According to TPSS, tetragonal Ti-Mo-Au compound Ti₂MoAu (space group P4/mmm, tetragonal) has a ΔE_f of -0.35 eV per atom.

At the HSE06 hybrid DFT level, HfTi2Ru3Al6 (space group Imm2) shows a ΔE_f of -0.66 eV per atom.

According to SevenNet-0 (machine-learned potential), BaSeBr (space group Immm) has a ΔE_f of -1.89 eV per atom.

At the r2SCAN meta-GGA level, monoclinic MgCdSi₂Sb₂P₂ (space group C2, monoclinic) shows a ΔE_f of -0.18 eV per atom.

At the r2SCAN meta-GGA level, Mg6Ir2Rh (space group P-3m1) shows a ΔE_f of -0.36 eV per atom.

At the TPSS level, MnSc2S2Se2 (space group P1) (remark: doubtful: it includes the strain energy of another functional's geometry) shows a ΔE_f of -1.27 eV per atom.

At the PET-OMat-S (machine-learned potential) level, HfGaAl (space group Imma) shows a ΔE_f of -0.41 eV per atom.

According to r2SCAN meta-GGA, orthorhombic ScAl₂B₂N₅ (space group Imm2, orthorhombic) has a ΔE_f of -1.15 eV per atom.

According to r2SCAN+D3(BJ), monoclinic W₂VC₂Si (space group Cm, monoclinic) has a ΔE_f of 0.07 eV per atom.

At the DFT-LDA level, orthorhombic Ti-Co-Cu-Al compound TiCoCuAl (space group Pmmm, orthorhombic) (remark: doubtful: it includes the strain energy of another functional's geometry) shows a ΔE_f of -0.38 eV per atom.

According to r2SCAN meta-GGA, cubic Mg-Sc-Au-Cu compound MgScAuCu (space group F4̄3m, cubic) has a ΔE_f of -0.51 eV per atom.

According to HSE06 hybrid DFT, trigonal Be₃PbS₃Se (space group P3m1, trigonal) has a ΔE_f of -0.79 eV per atom.

According to r2SCAN+SOC, KZrF5 (space group Immm) has a ΔE_f of -3.76 eV per atom.

At the optB86b-vdW level, tetragonal Pb₄PBiO (space group I4mm, tetragonal) (remark: doubtful: it includes the strain energy of another functional's geometry) shows a ΔE_f of -0.20 eV per atom.

At the HSE06 hybrid DFT level, tetragonal magnesium lanthanum silicide Mg₄LaSi₃ (space group P4/mmm, tetragonal) shows a ΔE_f of -0.37 eV per atom.

At the AM05 level, tetragonal Ga₄As₃Sb (space group I4̄2m, tetragonal) shows a ΔE_f of -0.29 eV per atom.

At the DFT (PBEsol) level, tetragonal KTlH₂F₄ (space group I422, tetragonal) shows a ΔE_f of -2.02 eV per atom.

At the OFR2 level, CoNiCuSn2 (space group P3m1) shows a ΔE_f of -0.07 eV per atom.

According to rSCAN, rhombohedral Ba₂PCl (space group R3̄m, rhombohedral) has a ΔE_f of -1.94 eV per atom.

According to PET-MAD-S 1.6 (machine-learned potential), AgCd2InSe4 (space group I-42m) has a ΔE_f of -0.65 eV per atom.

At the DFT (PBEsol) level, HfSn2PtS8 (space group C2/m) shows a ΔE_f of -0.68 eV per atom.

At the HSE06 hybrid DFT level, HfIrCu4 (space group F-43m) (remark: doubtful: it includes the strain energy of another functional's geometry) shows a ΔE_f of -0.26 eV per atom.

At the DFT-LDA level, orthorhombic cesium gold zinc telluride CsAuZnTe₂ (space group Cmme, orthorhombic) shows a ΔE_f of -0.53 eV per atom.

At the vdW-DF-cx level, stannite CZGSe (space group I4̄2m, tetragonal) (remark: doubtful: it includes the strain energy of another functional's geometry) shows a ΔE_f of -0.24 eV per atom.

According to optB86b-vdW, tetragonal Ti₃C₂N (space group I4/mmm, tetragonal) has a ΔE_f of -1.33 eV per atom.

According to TPSS, cubic Ca-Sc-Zn-Ga compound CaScZnGa (space group F4̄3m, cubic) has a ΔE_f of -0.36 eV per atom.

According to DFT (PBEsol), hexagonal Zr₃O₂S (space group P6₃/mmc, hexagonal) has a ΔE_f of -2.19 eV per atom.

At the DFT (PBEsol) level, In3N2P (space group I-4m2) shows a ΔE_f of 0.05 eV per atom.

At the rev-vdW-DF2 level, trigonal Mo₃S₄Se₂ (space group P3m1, trigonal) shows a ΔE_f of -0.70 eV per atom.

At the HSE06 hybrid DFT level, rhombohedral Sr-Pd-Zn compound Sr₂PdZn (space group R3m, rhombohedral) shows a ΔE_f of -0.51 eV per atom.

At the N12 level, tetragonal La-Ir-Ga compound LaIrGa₃ (space group I4mm, tetragonal) shows a ΔE_f of -0.74 eV per atom.

At the DFT-LDA level, tetragonal calcium copper gallium germanide CaCu₂GaGe (space group I4mm, tetragonal) shows a ΔE_f of -0.38 eV per atom.